Simulation summary

Crystal & Space group & System & Method & Remark & Result \\
\hline
CoCu & R-3m & - & EAM (force field) & - & V/N 11.5 Å³/atom \\
CoNi3Cu4 & Cmm2 & neutral Cu vacancy (site 3 of 3), 32-atom cell & r2SCAN & - & mean radial shift ⟨Δr⟩ of the defect's first neighbours (negative if inward) -0.038 Å; displacement d$_{max}$ of the most displaced host atom 0.079 Å \\
rhombohedral Zr$_2$AlN & R$\bar{3}$m & (11$\bar{2}$0) surface plane, film thickness 6.4 Å & optB88-vdW & - & workfunction 2.73 eV \\
rhombohedral Hf$_2$PtNiSi$_2$ & R3m & (11$\bar{2}$0) surface plane, film thickness 4.2 Å & PET-OMat-S+D3(BJ) (machine-learned potential) & - & E$_{surf}$ 2.37 J/m² \\
rhombohedral ordered In$_{0.25}$Al$_{0.75}$P & R3m & substitutional Ti on the In site ($\mathrm{Ti_{In}}$), substituted fraction x = 1/4 & TPSS & - & total spin moment m$_s$ of the cell 1 Bohr magnetons; maximum atom-resolved spin moment 0.730 Bohr magnetons \\
cubic ordered ZrRhSb$_{0.25}$As$_{0.75}$ & P$\bar{4}$3m & - & HSE06 & - & Hill shear modulus 69.57 GPa; isotropic Young's modulus in the Voigt–Reuss–Hill (VRH) scheme 182.7 GPa; alloy formation enthalpy from the F$\bar{4}$3m parent compounds ZrRhSb and ZrRhAs 18.58 meV atom⁻¹; Poisson's ratio ν$_H$ in the Hill approximation 0.313; aggregate compressional wave velocity V$_P$ 5.582 km/s; speed of sound (shear waves, polycrystal) 2.911 km/s \\
tetragonal Ca$_2$Ir$_2$In & P4/mbm & (100) surface plane, film thickness 6.9 Å & r2SCAN & - & computed bandgap energy 0.00 eV \\
trigonal In$_6$Se$_5$S & P3m1 & substitutional P on the S site ($\mathrm{P_{S}}$), substituted fraction x = 1/4 & HSE06+D3(BJ) & doubtful: it includes the strain energy of another functional's geometry & ΔE$_{sub}$ 2.12 eV \\